Simulation summary

crystal, symmetry, system, method, remark, result
ScBiTe, P4/nmm, -, DFT-PBEsol, -, lowest optical phonon at the zone centre (negative if imaginary) 39.75 cm⁻¹
Cd6 Hg1 Se7, R3m, -, PET-OMAD-S+D3(BJ) (machine-learned potential), -, lowest optical phonon at the zone centre (negative if imaginary) 15.16 cm⁻¹
As2 B1 Ga3 N2, Pm, -, MACE-MPA-0 (machine-learned potential), -, lowest optical phonon at the zone centre (negative if imaginary) 81.43 cm⁻¹
ordered ZnSe0.8Te0.2, I4/mmm, -, MACE-MPA-0 (machine-learned potential), -, lowest optical phonon at the zone centre (negative if imaginary) -34.07 cm⁻¹
Cd2 Hg1 S2 Se1, Imm2, -, Stillinger-Weber (force field), -, lowest optical phonon at the zone centre (negative if imaginary) 77.45 cm⁻¹
CoNi3, Pmmn, -, SevenNet-l3i5 (machine-learned potential), -, lowest optical phonon at the zone centre (negative if imaginary) 142.8 cm⁻¹
CrP2, P-6m2, -, DFT-PBEsol, -, lowest optical phonon at the zone centre (negative if imaginary) 301.8 cm⁻¹
ordered K0.5Na0.5AlGe, P4mm, at a pressure of 8 GPa, PET-OMAD-S (machine-learned potential), -, lowest optical phonon at the zone centre (negative if imaginary) 103.3 cm⁻¹
InAlTe2, I4/mcm, -, SevenNet-l3i5 (machine-learned potential), -, lowest optical phonon at the zone centre (negative if imaginary) 17.18 cm⁻¹
La3NbO7, Pnma, -2.4% biaxial strain in the (100) plane, DFT (r2SCAN), -, lowest optical phonon at the zone centre (negative if imaginary) 47.92 cm⁻¹; mean electronic relative permittivity 4.646; long-wavelength refractive index (mean over directions) 2.155
C1 O1 S1, R3m, at a pressure of 1 GPa, rVV10, -, lowest optical phonon at the zone centre (negative if imaginary) 126.2 cm⁻¹
C2 Nb3, P4/mbm, -, DFT-PBEsol, -, lowest optical phonon at the zone centre (negative if imaginary) 128.0 cm⁻¹
Mg4Zn4Se7Te, P3m1, -, PET-OMat-S (machine-learned potential), -, lowest optical phonon at the zone centre (negative if imaginary) 20.55 cm⁻¹
C10H8ClNO2S, P-1, -, rVV10, -, lowest optical phonon at the zone centre (negative if imaginary) 30.84 cm⁻¹
SrPdBi2O6, R3, -, DFT-PBEsol, -, lowest optical phonon at the zone centre (negative if imaginary) 80.05 cm⁻¹
ordered Mg0.5Cd0.25Zn0.25Te, Cm, -, PET-MAD-S 1.6 (machine-learned potential), -, lowest optical phonon at the zone centre (negative if imaginary) 37.06 cm⁻¹
Ca4 Ni1 Se6, R-3c, -, PET-OMAD-S (machine-learned potential), -, lowest optical phonon at the zone centre (negative if imaginary) 25.98 cm⁻¹
Ba2 Cd1 N1 Ru1, P4/mmm, -, hybrid DFT (HSE06), -, lowest optical phonon at the zone centre (negative if imaginary) 16.69 cm⁻¹
As8 Pb3 Si1 Zn4, C2, -, PET-OMAD-S (machine-learned potential), -, lowest optical phonon at the zone centre (negative if imaginary) 30.54 cm⁻¹
Ag1 Al1 Sr2, P21/m, -, PET-OMat-S (machine-learned potential), doubtful: it relaxed to a cell whose proportions differ from the given one's by over 8%, lowest optical phonon at the zone centre (negative if imaginary) 51.74 cm⁻¹
C3H6Cl6Si3, P-1, at a pressure of 2 GPa, HSE06+D3(BJ), -, lowest optical phonon at the zone centre (negative if imaginary) 55.86 cm⁻¹
TiRuNi3Co3, Amm2, -, MACE-MPA-0 (machine-learned potential), -, lowest optical phonon at the zone centre (negative if imaginary) -129.0 cm⁻¹
Al1 Co1 Ga1 La1, Cmc21, -, PET-OMat-S (machine-learned potential), -, lowest optical phonon at the zone centre (negative if imaginary) 63.92 cm⁻¹
Au1 Pt9 Sn2, P4/mmm, -, DFT (r2SCAN), -, lowest optical phonon at the zone centre (negative if imaginary) 42.91 cm⁻¹